Calculated properties

Within r2SCAN+U, alpha-MnB2O4 is found to have a largest atomic moment of 4.22 μB, a magnetisation of 0.00 T and a lead of parallel spins over the best other order of -8 meV per magnetic atom.